{"formula": "low-density a-InGaZnO₄ (ρ = 5.53 g/cm³)", "case": "O atom (bonded to 2 In, 1 Ga and 1 Zn at 1.98 to 2.30 Å), pristine, quenched model 7", "xc": "r²SCAN with semicore states", "remark": "such values missed their lab check; a learned potential made the glass", "electric quadrupole coupling constant C_Q of the O-17 nucleus [MHz]": 3.09}